DFT results

ordered Hg0.5Cd0.5S [P21/m] / r²SCAN+rVV10 / theoretical lowest direct bandgap including spin-orbit interaction: 0.89 eV